Simulation summary

formula & space group & functional & compression modulus [GPa] \\
\hline
BaNbP₂ & R3̄m & GGA-PBEsol & 90 \\
YGaCl6 & R-3 & GGA-PBEsol & 27 \\